Computed values

| formula | system | functional | remark | result |
|---|---|---|---|---|
| a-InGaZnO₄ | O atom (bonded to 2 In, 1 Ga and 1 Zn; to 2 In and 1 Zn without the defect; 3.42 Å from the defect) at interstitial H (charge -1; as a hydroxyl; nearest metals Ga at 2.5 Å, Zn at 2.7 Å, In at 3.0 Å, In at 3.2 Å and Zn at 3.6 Å) | DFT-r2SCAN | such values missed their lab check; a learned potential made the glass; metals trap two of the electrons, and in HSE06 such forms are almost never as stable as charge +1; includes a lasting rearrangement of the glass | quadrupole coupling C_Q of ¹⁷O 1.98 MHz; field-gradient asymmetry η 0.77 |
| a-In–Ga–Zn–O with cation ratio In:Ga:Zn = 2:2:1 | O atom (bonded to 4 In at 2.07 to 2.32 Å), defect-free, quenched sample 7 | r2SCAN with semicore states | such values missed their lab check; a learned potential made the glass | quadrupole coupling C_Q of ¹⁷O 1.40 MHz |
| amorphous In-Zn oxide (In:Zn = 1:5) | O atom (bonded to 1 In and 3 Zn; 3.54 Å from the defect) at interstitial H (charge +1; as a hydroxyl; nearest metals Zn at 2.4 Å, In at 2.8 Å, Zn at 2.8 Å, Zn at 2.8 Å and In at 2.9 Å) | DFT-r2SCAN | such values missed their lab check; a learned potential made the glass; includes a lasting rearrangement of the glass | quadrupole coupling C_Q of ¹⁷O -2.26 MHz; field-gradient asymmetry η 0.75 |
| amorphous indium zinc oxide with an atomic In:Zn ratio of 1:3 | O atom (bonded to 4 Zn; 2.96 Å from the defect) at interstitial H (charge -1; as H on metal; nearest metals Zn at 1.7 Å, Zn at 1.8 Å, Zn at 2.5 Å, Zn at 2.6 Å and Zn at 3.0 Å) | HSE06 on r2SCAN geometries | such values missed their lab check; a learned potential made the glass; usually not the lowest form at this charge; includes a lasting rearrangement of the glass | quadrupole coupling C_Q of ¹⁷O -3.85 MHz |
| amorphous In-Ga-Zn oxide (In:Ga:Zn = 10:1:1) | O atom (bonded to 4 In; 3.28 Å from the defect) at an O vacancy holding one H (charge -1; as H on metal; the missing O was bonded to 3 In; nearest metals In at 2.1 Å, In at 2.2 Å, In at 2.4 Å, Ga at 2.9 Å and In at 3.5 Å) | DFT-r2SCAN | such values missed their lab check; a learned potential made the glass; it may ionize in a larger cell; metals trap two of the electrons, and in HSE06 such forms are almost never as stable as charge +1; includes a lasting rearrangement of the glass | quadrupole coupling C_Q of ¹⁷O 3.06 MHz; field-gradient asymmetry η 0.46 |
| amorphous In-Ga-Zn oxide (In:Ga:Zn = 2:1:2) | O atom (bonded to 2 Ga and 1 Zn at 1.81 to 1.93 Å), defect-free, quenched sample 3 | DFT-r2SCAN | such values missed their lab check; a learned potential made the glass | quadrupole coupling C_Q of ¹⁷O 4.38 MHz; field-gradient asymmetry η 0.53 |
| amorphous In2O3 | O atom (bonded to 3 In at 2.12 to 2.21 Å), defect-free, quenched sample 2 | HSE06 on r2SCAN geometries | such values missed their lab check; a learned potential made the glass | quadrupole coupling C_Q of ¹⁷O -3.22 MHz |
| amorphous In-Ga-Zn oxide (In:Ga:Zn = 5:1:3) | O atom (of a hydroxyl; neighbours Zn at 1.96 Å (which has 4 O), In at 2.20 Å (6 O), In at 2.63 Å (6 O); H at 0.997 Å; 1.0 Å from the defect) at interstitial H (charge +1; as a hydroxyl; nearest metals Zn at 2.4 Å, In at 2.5 Å, In at 2.8 Å, In at 3.0 Å and In at 3.1 Å) | LAK on r2SCAN geometries | such values missed their lab check; a learned potential made the glass; the sign means little, as η is near 1 | quadrupole coupling C_Q of ¹⁷O 4.83 MHz; field-gradient asymmetry η 0.90 |
| a-In–Ga–Zn–O with cation ratio In:Ga:Zn = 2:1:1 | O atom (bonded to 2 In and 1 Ga; 2.83 Å from the defect) at an O vacancy holding one H (charge -1; as H on metal; the missing O was bonded to 1 In and 2 Ga; nearest metals Ga at 1.9 Å, In at 2.0 Å, Ga at 2.7 Å, Zn at 3.1 Å and Zn at 3.3 Å) | DFT-r2SCAN | such values missed their lab check; a learned potential made the glass; it may ionize in a larger cell; metals trap two of the electrons, and in HSE06 such forms are almost never as stable as charge +1 | quadrupole coupling C_Q of ¹⁷O 5.81 MHz; field-gradient asymmetry η 0.47 |
| a-In–Ga–Zn–O with cation ratio In:Ga:Zn = 2:1:3 | O atom (bonded to 2 In and 2 Zn at 2.01 to 2.23 Å) (the lower in coupling of 2 such), defect-free, quenched sample 2 | DFT-r2SCAN | such values missed their lab check; a learned potential made the glass | quadrupole coupling C_Q of ¹⁷O 2.69 MHz; field-gradient asymmetry η 0.52 |
| a-Ga₂O₃ | O atom (bonded to 3 Ga; 2.68 Å from the defect) at interstitial H (charge -1; as a hydroxyl; nearest metals Ga at 2.5 Å, Ga at 2.5 Å, Ga at 2.6 Å, Ga at 2.7 Å and Ga at 2.7 Å) | LAK on r2SCAN geometries | such values missed their lab check; a learned potential made the glass; metals trap two of the electrons, and in HSE06 such forms are almost never as stable as charge +1; includes a lasting rearrangement of the glass | quadrupole coupling C_Q of ¹⁷O 5.22 MHz |
| a-In–Ga–Zn–O with cation ratio In:Ga:Zn = 1:1:2 | O atom (bonded to 2 Ga and 2 Zn at 1.86 to 2.14 Å), defect-free, quenched sample 3 | HSE06 on r2SCAN geometries | such values missed their lab check; a learned potential made the glass | quadrupole coupling C_Q of ¹⁷O 3.31 MHz |
| amorphous In-Ga oxide (In:Ga = 3:1) | O atom (bonded to 2 In and 1 Ga; to 3 In and 1 Ga without the defect; 2.74 Å from the defect) at interstitial H (charge -1; as a hydroxyl; nearest metals Ga at 2.4 Å, Ga at 2.5 Å, In at 2.7 Å, Ga at 2.8 Å and In at 3.0 Å) | HSE06 on r2SCAN geometries | such values missed their lab check; a learned potential made the glass; it may ionize in a larger cell; metals trap two of the electrons, and in HSE06 such forms are almost never as stable as charge +1; includes a lasting rearrangement of the glass | quadrupole coupling C_Q of ¹⁷O -3.94 MHz |
| amorphous Ga-Zn oxide (Ga:Zn = 1:2) | O atom (bonded to 4 Zn; 3.61 Å from the defect) at interstitial H (charge -1; as a hydroxyl; nearest metals Zn at 2.5 Å, Zn at 2.7 Å, Zn at 2.8 Å, Ga at 2.9 Å and Ga at 3.0 Å) | LAK on r2SCAN geometries | such values missed their lab check; a learned potential made the glass; it may ionize in a larger cell; metals trap two of the electrons, and in HSE06 such forms are almost never as stable as charge +1 | quadrupole coupling C_Q of ¹⁷O 1.56 MHz |
| amorphous In-Ga-Zn oxide (In:Ga:Zn = 1:1:4) | O atom (neighbours Zn at 2.02 Å (which has 5 O), Zn at 2.04 Å (4 O), In at 2.11 Å (4 O), Zn at 2.19 Å (6 O); 2.56 Å from the defect) at interstitial H (charge -1; as H on metal; nearest metals Zn at 1.7 Å, In at 1.8 Å, Zn at 2.6 Å, Ga at 3.2 Å and Zn at 3.2 Å) | HSE06 on r2SCAN geometries | such values missed their lab check; a learned potential made the glass; usually not the lowest form at this charge | quadrupole coupling C_Q of ¹⁷O 3.54 MHz; field-gradient asymmetry η 0.83 |
| amorphous gallium zinc oxide with an atomic Ga:Zn ratio of 2:1 | O atom (bonded to 2 Ga and 1 Zn; 3.04 Å from the defect) at an O vacancy holding one H (charge -1; as H on metal; the missing O was bonded to 3 Ga; nearest metals Ga at 1.8 Å, Ga at 2.4 Å, Ga at 2.5 Å, Ga at 2.6 Å and Zn at 3.0 Å) | LAK on r2SCAN geometries | such values missed their lab check; a learned potential made the glass; metals trap two of the electrons, and in HSE06 such forms are almost never as stable as charge +1 | quadrupole coupling C_Q of ¹⁷O 5.76 MHz |
| amorphous In-Ga-Zn oxide (In:Ga:Zn = 4:2:3) | O atom (bonded to 2 In and 2 Zn; 2.97 Å from the defect) at interstitial H (charge +1; as a hydroxyl; nearest metals Zn at 2.4 Å, Zn at 2.5 Å, Zn at 2.6 Å, In at 2.8 Å and In at 3.6 Å) | HSE06 on r2SCAN geometries | such values missed their lab check; a learned potential made the glass; includes a lasting rearrangement of the glass; the sign means little, as η is near 1 | quadrupole coupling C_Q of ¹⁷O -2.50 MHz |
| amorphous indium zinc oxide with an atomic In:Zn ratio of 2:1 | O atom (bonded to 2 In and 2 Zn; 3.95 Å from the defect) at an O vacancy holding one H (charge +1; as H on metal; the missing O was bonded to 2 In and 2 Zn; nearest metals In at 2.1 Å, Zn at 2.2 Å, Zn at 2.6 Å, In at 2.6 Å and Zn at 3.3 Å) | DFT-r2SCAN | such values missed their lab check; a learned potential made the glass | quadrupole coupling C_Q of ¹⁷O 1.98 MHz; field-gradient asymmetry η 0.76 |
| a-In–Ga–Zn–O with cation ratio In:Ga:Zn = 1:4:1 | O atom (bonded to 3 Ga; 3.58 Å from the defect) at an O vacancy holding two H (charge 0; as two H on metals; the missing O was bonded to 3 Ga; nearest metals Ga at 1.8 Å, Ga at 2.0 Å, Ga at 2.4 Å, Ga at 2.8 Å and Zn at 3.2 Å) | LAK on r2SCAN geometries | such values missed their lab check; a learned potential made the glass | quadrupole coupling C_Q of ¹⁷O 5.11 MHz |
| amorphous In-Zn oxide (In:Zn = 5:1) | O atom (bonded to 3 In and 1 Zn; 2.79 Å from the defect) at an O vacancy (charge +2; the missing O was bonded to 3 In and 1 Zn; nearest metals Zn at 2.5 Å, In at 2.6 Å, In at 2.7 Å, In at 2.7 Å and In at 3.0 Å) | LAK on r2SCAN geometries | such values missed their lab check; a learned potential made the glass; the sign means little, as η is near 1 | quadrupole coupling C_Q of ¹⁷O 1.13 MHz |
| a-In–Ga–Zn–O with cation ratio In:Ga:Zn = 1:3:2 | O atom (bonded to 2 In, 1 Ga and 1 Zn at 1.83 to 2.32 Å), defect-free, quenched sample 3 | LAK on r2SCAN geometries | such values missed their lab check; a learned potential made the glass; the sign means little, as η is near 1 | quadrupole coupling C_Q of ¹⁷O -3.57 MHz |
| amorphous In-Zn oxide (In:Zn = 1:2) | O atom (neighbours Zn at 1.99 Å (which has 4 O), Zn at 2.01 Å (4 O), In at 2.14 Å (5 O), In at 2.31 Å (6 O); 2.35 Å from the defect) at interstitial H (charge -1; as H on metal; nearest metals Zn at 1.5 Å, In at 2.2 Å, Zn at 2.5 Å, In at 2.6 Å and Zn at 2.8 Å) | LAK on r2SCAN geometries | such values missed their lab check; a learned potential made the glass; usually not the lowest form at this charge; includes a lasting rearrangement of the glass | quadrupole coupling C_Q of ¹⁷O 2.61 MHz; field-gradient asymmetry η 0.37 |
| amorphous In-Ga-Zn oxide (In:Ga:Zn = 3:1:2) | O atom (bonded to 2 Ga and 1 Zn; 3.15 Å from the defect) at an O vacancy (charge +2; the missing O was bonded to 2 In and 2 Zn; nearest metals Zn at 2.1 Å, In at 2.4 Å, In at 2.5 Å, Zn at 2.5 Å and In at 3.2 Å) | HSE06 on r2SCAN geometries | such values missed their lab check; a learned potential made the glass | quadrupole coupling C_Q of ¹⁷O 4.37 MHz |
| amorphous indium zinc oxide with an atomic In:Zn ratio of 1:1 | O atom (bonded to 1 In and 4 Zn; 3.71 Å from the defect) at interstitial H (charge -1; as H on metal; nearest metals Zn at 1.7 Å, Zn at 1.8 Å, In at 2.8 Å, Zn at 2.9 Å and Zn at 3.1 Å) | HSE06 on r2SCAN geometries | such values missed their lab check; a learned potential made the glass; usually not the lowest form at this charge | quadrupole coupling C_Q of ¹⁷O 2.98 MHz |
| amorphous indium gallium oxide with an atomic In:Ga ratio of 1:1 | O atom (bonded to 3 In and 1 Ga; 2.59 Å from the defect) at an O vacancy holding two H (charge +2; as one H on metal and a hydroxyl; the missing O was bonded to 2 In and 1 Ga; nearest metals Ga at 1.9 Å, In at 2.3 Å, In at 2.3 Å, Ga at 3.6 Å and In at 3.7 Å) | DFT-r2SCAN | such values missed their lab check; a learned potential made the glass | quadrupole coupling C_Q of ¹⁷O -2.05 MHz; field-gradient asymmetry η 0.73 |
| a-In–Ga–Zn–O with cation ratio In:Ga:Zn = 4:1:1 | O atom (bonded to 4 In; 3.93 Å from the defect) at interstitial H (charge -1; as H on metal; nearest metals In at 1.9 Å, In at 2.1 Å, In at 2.9 Å, In at 3.0 Å and Zn at 3.4 Å) | LAK on r2SCAN geometries | such values missed their lab check; a learned potential made the glass; usually not the lowest form at this charge | quadrupole coupling C_Q of ¹⁷O -2.57 MHz |